## MoW2Te2Se4 (P-6m2)
r²SCAN+rVV10 results
Te-site V_zz: -19.5 ×10²¹ V/m²
asymmetry parameter of the electric field gradient at Te: 0.00

## Nb11Al2K4O20F (I4/mmm)
r²SCAN results
hull distance: 0.0 meV per atom
E_coh per atom: 6.34 eV/atom
calculated density: 5.32 g/cm³

## HfVAt6 (P-31m)
r²SCAN+rVV10 results
per-atom electron population of the occupied Hf(5d) states: 2.7
VBM-referenced center of mass of the occupied Hf 5d partial DOS: -2.86 eV
per-atom electron population of the occupied V(3d) states: 3.8
VBM-referenced center of mass of the occupied V 3d partial DOS: -0.82 eV
per-atom electron population of the occupied At(6p) states: 5.2
VBM-referenced center of mass of the occupied At 6p partial DOS: -2.29 eV

## CrMgKF6 (P-31c)
r²SCAN+U results
shortest Cr–F bond length: 1.92 Å
shortest Mg–F bond length: 1.99 Å
shortest K–F bond length: 2.65 Å

## C12H8Ca2O6 (P2_1/c)
r²SCAN+rVV10 results
mean atomic volume: 9.9 Å^3/atom

## V2Rh6Ir (C2/m)
r²SCAN results
reflectivity at 450 nm: 74 %
reflectivity at 550 nm: 74 %
reflectivity at 633 nm: 74 %
reflectivity at 650 nm: 75 %

## Gd3AlCrS7 (P1)
r²SCAN results
elastic stiffness constant C44: 38.0 GPa
elastic stiffness constant C55: 35.5 GPa
elastic stiffness constant C66: 35.7 GPa
elastic stiffness constant C14: -0.6 GPa
elastic stiffness constant C15: 4.6 GPa
elastic stiffness constant C16: 2.9 GPa

## C10H10Cl2N2O4 (P2_1/c)
r²SCAN+rVV10 results
magnitude of the Cl quadrupole coupling constant: 68.8 MHz
highest pure quadrupole resonance frequency of chlorine: 34.4 MHz

## PtNi3Se8 (R-3m)
HSE results
calculated E_gap: 0.00 eV

## Ni3Ce (P6_3/mmc)
r²SCAN results
imaginary part of the interband dielectric function at 0.5 eV: 84
imaginary part of the interband dielectric function at 0.75 eV: 66
imaginary part of the interband dielectric function at 1 eV: 62
imaginary part of the interband dielectric function at 1.25 eV: 48
imaginary part of the interband dielectric function at 1.5 eV: 42
imaginary part of the interband dielectric function at 2 eV: 31

## ordered TiGe0.25Si1.75 (P-1)
r²SCAN results
Ge-site V_zz: 11.6 ×10²¹ V/m²
asymmetry parameter of the electric field gradient at Ge: 0.31
magnitude of the Ge quadrupole coupling constant: 54.9 MHz
highest pure quadrupole resonance frequency of germanium: 9.09 MHz

## GaMgCa (Pnma)
r²SCAN results
shortest Mg–Ga bond length: 2.80 Å
shortest Ca–Ga bond length: 3.23 Å

## V3CsBr12 (R3c)
r²SCAN+U+rVV10 results
N(E_F): 0.69 per eV per atom

## InPSe2S2 (P1)
r²SCAN+rVV10 results
compression modulus: 25 GPa

## CoRhIr6 (P4/mmm)
r²SCAN results
mean atoms-in-molecules (AIM) charge on Co: 0.62 e
mean atoms-in-molecules (AIM) charge on Rh: 0.19 e
mean atoms-in-molecules (AIM) charge on Ir: -0.13 e

## AuMg2BaGe (I4mm)
r²SCAN results
L* (CIELAB colour): 80
CIELAB red-green coordinate a*: -2
CIELAB b*: 2
chroma C*: 2

## Ni4TiHf2As4 (Pm)
r²SCAN results
remark: metallic, and in good metals electrons carry most of the heat
ratio of bulk modulus to shear modulus: 2.01
longitudinal sound velocity: 5.19 km/s
speed of sound (transverse waves): 2.84 km/s
Debye sound velocity v_D: 3.16 km/s
Debye temperature: 379 K
minimum phonon thermal conductivity: 0.98 W m⁻¹ K⁻¹

## ScCo6Al5 (Cmmm)
r²SCAN results
mean Bader basin volume V_Bader of Sc: 9.1 Å^3
mean Bader basin volume V_Bader of Co: 17.7 Å^3
mean Bader basin volume V_Bader of Al: 5.8 Å^3

## Fe2HgCl8 (C2/m)
r²SCAN+U+rVV10 results
electron effective mass for density of states calculations: 13 m_0
N_c at room temperature: 1.2e+21 cm^-3
spacing of the two lowest conduction bands in the spin channel of the CBM: 0.08 eV
effective hole mass: 2.5 m_0
density of states effective mass of holes: 3.7 m_0
effective DOS N_v (T = 300 K): 1.8e+20 cm^-3

## CoNi5Se12 (C2/m)
r²SCAN+rVV10 results
ρ × λ (worst axis): 45.6 ×10⁻¹⁶ Ω m²

## C8H7N3O3S (P-1)
r²SCAN+rVV10 results
S-site V_zz: 6.96 ×10²¹ V/m²
asymmetry parameter of the electric field gradient at S: 0.11
magnitude of the S quadrupole coupling constant: 11.7 MHz
highest pure quadrupole resonance frequency of sulfur: 5.85 MHz

## MnCu2SbO4 (P-3m1)
r²SCAN+U results
Cu-site V_zz: -8.63 ×10²¹ V/m²
asymmetry parameter of the electric field gradient at Cu: 0.00
magnitude of the Cu quadrupole coupling constant: 45.9 MHz
highest pure quadrupole resonance frequency of copper: 23.0 MHz
Mn-site V_zz: 4.18 ×10²¹ V/m²
asymmetry parameter of the electric field gradient at Mn: 0.00

## C12H19N3O3 (P2_1)
r²SCAN+rVV10 shifted to the HSE06 gap results
index of refraction at 25° to the a-axis for a wavelength of 589 nm: 1.59
principal refractive index at 589 nm (axis inclined 23° to c): 1.71
refractive index n_b at 589 nm: 1.72

## Sc4BiSe3 (Pmmm)
r²SCAN results
elastic stiffness constant C44: 28.8 GPa
elastic stiffness constant C55: 78.9 GPa
elastic stiffness constant C66: 25.7 GPa